Calculated properties

monoclinic HfZrO4 [Pc], neutral oxygen-site vacancy (site 1 of 4), 24-atom cell | DFT-PBE | mean radial shift ⟨Δr⟩ of the defect's first neighbours (negative if inward) -0.001 Å | largest displacement magnitude among host-lattice atoms 0.066 Å